Calculated properties

compound & system & functional & remark & heat of reaction at 298 K (ΔH) [eV] \\
\hline
reaction Ti(CH3)Cl3(g) + 5 Al(CH3)2Cl(g) + 7/2 H2(g) → TiAl(s) + 4 Al(CH3)Cl2(g) + 7 CH4(g) & - & CCSD(T) with measured sublimation enthalpies and rev-vdW-DF2's formation energy of the solid & - & -4.73 \\
Ru(PF3)5(g) + 5 (CH3)2NNH2(g) → Ru(s) + 10 HCN(g) + 5 PH3(g) + 15 HF(g) & - & ωB97M(2) with measured sublimation enthalpies & the same calculation in ωB97M-V missed its lab check & 19.99 \\
reaction NiCp(NO)(g) + 2 SiH4(g) → NiSi2(s) + 1/3 CpH(g) + 2/3 C2H2(g) + HCN(g) + CO(g) + 13/3 H2(g) & - & ωB97M(2) with measured sublimation enthalpies and rev-vdW-DF2's formation energy of the solid & the same calculation in ωB97M-V missed its lab check & -0.15 \\
the reaction 3/2 Al(CH3CH(CH2)CH3)3(g) + CoCp2(g) → CoAl(s) + 1/2 AlCp(g) + 3/2 CpH(g) + 3/2 CH3CH(CH3)CH3(g) + 3 CH3C(CH2)CH3(g) & - & ωB97M-V with measured sublimation enthalpies and rev-vdW-DF2's formation energy of the solid & this method missed its lab check & -0.49 \\
reaction Pt(CH3)3Cp(g) + SiH3CH3(g) → PtSi(s) + CpH(g) + 2 C2H4(g) + 3 H2(g) & - & CCSD(T) with measured sublimation enthalpies and rev-vdW-DF2's formation energy of the solid & - & -0.90 \\
reaction Ir(CH2CHCHCH2)Cp(g) + N2H4(g) → Ir(s) + 9/2 C2H2(g) + 3 H2(g) + N2(g) & - & ωB97M-V with measured sublimation enthalpies & this method missed its lab check & 7.49 \\
reaction MoF6(g) + 7 SiH2Cl2(g) → MoSi2(s) + 7/2 SiCl4(g) + 3/2 SiF4(g) + 7 H2(g) & - & ωB97M-V with measured sublimation enthalpies and rev-vdW-DF2's formation energy of the solid & this method missed its lab check & -10.41 \\
conversion of Co(CO)4(g) + SiH2Cl2(g) into CoSi(s) + 4 CO(g) + 2 HCl(g) & - & ωB97M(2) with measured sublimation enthalpies and rev-vdW-DF2's formation energy of the solid & the same calculation in ωB97M-V missed its lab check & 3.14 \\
reaction TiCpCl3(g) + 7/4 Si2H6(g) → TiSi2(s) + 3/2 SiCl2(g) + 5/2 C2H4(g) + 11/4 H2(g) & - & ωB97M(2) with measured sublimation enthalpies and rev-vdW-DF2's formation energy of the solid & the same calculation in ωB97M-V missed its lab check & 1.99 \\
reaction Ta((CH3)3CN)(N(CH3)2)3(g) + 2/3 Si3H8(g) → TaSi2(s) + CH3C(CH2)CH3(g) + 2 CH3NCH2(g) + 2 HCN(g) + 37/6 H2(g) & - & ωB97M(2) with measured sublimation enthalpies and rev-vdW-DF2's formation energy of the solid & the same calculation in ωB97M-V missed its lab check & 5.32 \\
reaction 2 CoH(PF3)4(g) + 9 Al(N(CH3)2)3(g) → Co2Al9(s) + 8 PF3(g) + 27 CH3NCH2(g) + 29/2 H2(g) & - & ωB97M-V with measured sublimation enthalpies and rev-vdW-DF2's formation energy of the solid & this method missed its lab check & 36.30 \\
reaction Ni(tmeda)Cl2(g) + [Al(CH3)3]2(g) → Ni(s) + 2 Al(CH3)2Cl(g) + tmeda(g) + C2H2(g) + 2 H2(g) & tmeda: tetramethylethylenediamine & ωB97M(2) with measured sublimation enthalpies & the same calculation in ωB97M-V missed its lab check & 2.78 \\
overall reaction MoF5(g) + (5/3) SiH3CH3(g) → Mo(s) + (5/3) SiF3CH3(g) + (5/2) H2(g) & - & CCSD(T) with measured sublimation enthalpies & - & -8.32 \\
reaction Ru(acac)2(CO)2(g) + SiH4(g) → RuSi(s) + 2 CH3CHO(g) + 2 C2H4(g) + 4 CO(g) + H2(g) & acac: acetylacetonate & ωB97M-V with measured sublimation enthalpies and rev-vdW-DF2's formation energy of the solid & this method missed its lab check & 2.79 \\
reaction Ni(acac)2(g) + AlI3(g) + 5/2 H2(g) → NiAl(s) + 2 CH3CCC(CH3)O(g) + 2 H2O(g) + 3 HI(g) & acac: acetylacetonate & ωB97M(2) with measured sublimation enthalpies and rev-vdW-DF2's formation energy of the solid & the same calculation in ωB97M-V missed its lab check & 5.37 \\
reaction Ru(tmm)(CO)3(g) + 6 AlH3(N(CH3)3)(g) → RuAl6(s) + CH3C(CH2)CH3(g) + 6 N(CH3)3(g) + 3 CO(g) + 8 H2(g) & tmm: trimethylenemethane & ωB97M-V with measured sublimation enthalpies and rev-vdW-DF2's formation energy of the solid & this method missed its lab check & -1.29 \\
reaction 2 Ru(Me-amd)2(CO)2(g) + 4 SiHCl3(g) → Ru2Si3(s) + SiCl4(g) + 4 CH3NCCH2(g) + 4 HCN(g) + 4 CO(g) + 4 H2(g) + 8 HCl(g) & Me-amd: N,N'-dimethylacetamidinate & ωB97M-V with measured sublimation enthalpies and rev-vdW-DF2's formation energy of the solid & this method missed its lab check & 16.74 \\
reaction 3 IrCl(CO)3(g) + 13/2 SiH3N(CH3)2(g) → Ir3Si5(s) + 13/2 CH3NCH2(g) + 3/2 SiCl2(g) + 9 CO(g) + 13 H2(g) & - & ωB97M-V with measured sublimation enthalpies and rev-vdW-DF2's formation energy of the solid & this method missed its lab check & 6.62 \\
reaction Nb(N(CH3)2)5(g) + 19/2 SiH2Cl2(g) → NbSi2(s) + 4 SiHCl3(g) + 7/2 SiCl2(g) + 5 HCN(g) + 10 H2(g) + 5 CH4(g) & - & ωB97M-V with measured sublimation enthalpies and rev-vdW-DF2's formation energy of the solid & this method missed its lab check & 7.26 \\
the reaction RhCl(PF3)2(g) + 1/3 Al(CH3)3(g) → Rh(s) + 1/3 AlCl3(g) + 2 PF3(g) + 1/2 C2H6(g) & - & CCSD(T) with measured sublimation enthalpies & - & -1.60 \\
conversion of Rh(CH2CHCH2)3(g) + Al(CH3)3(g) into RhAl(s) + 2 CH3CHCH2(g) + 3 C2H4(g) & - & ωB97M-V with measured sublimation enthalpies and rev-vdW-DF2's formation energy of the solid & this method missed its lab check & -2.43 \\
the reaction 3/2 [RhCl(CO)2]2(g) + 11 SiH3Cl(g) → Rh3Si4(s) + 7 SiCl2(g) + 6 CO(g) + 33/2 H2(g) & - & CCSD(T) with measured sublimation enthalpies and rev-vdW-DF2's formation energy of the solid & - & 4.66 \\
reaction 2 Co(EtCp)2(g) + 1/2 Si2Cl6(g) → Co2Si(s) + 23/6 cyclo[C(CHCH3)CHCHCHCH](g) + 7/12 C2H4(g) + 3 HCl(g) & - & ωB97M(2) with measured sublimation enthalpies and rev-vdW-DF2's formation energy of the solid & the same calculation in ωB97M-V missed its lab check & 7.44 \\
reaction IrH(PF3)4(g) + 5 Al(CH3)3(g) + 13 H2(g) → IrAl(s) + 4 AlF3(g) + 15 CH4(g) + 4 PH3(g) & - & ωB97M(2) with measured sublimation enthalpies and rev-vdW-DF2's formation energy of the solid & the same calculation in ωB97M-V missed its lab check & -17.06 \\